Calculated properties

crystal  system  theory  remark  result
monoclinic (P21/c) ZrO2 with Ca on 6.25% of the cation sites and compensating vacancies on 3.12% of the O sites  clamped to the polar phase's (001) plane at -2% biaxial strain, in its own lowest orientation, one quasi-random Zr30Ca2O62 cell  r²SCAN  not checked against measurements  average clamped static dielectric constant 18.9; out-of-plane static permittivity at fixed strain, long axis along the film normal and twofold axis in plane 16.5; average ion-clamped dielectric constant ε_∞ 4.72; lowest principal static κ at fixed strain 16.3; intermediate principal low-frequency dielectric constant at constant strain, ionic plus electronic 19.7; greatest principal value of the static relative permittivity tensor at zero strain change 20.7
antimonselite (Sb2Se3)  antimony-site silicon, Wyckoff position 4c, 5-fold coordinated by Se, mean distance 2.84 Å, elemental reservoirs  HSE06  a lower state may be missing; not checked against measurements  ΔH_f (E_F = E_VBM + E_g/2) 0.19 eV; equilibrium charge state for a mid-gap Fermi level 1 e; defect formation energy at the valence band maximum (q = +1) -0.54 eV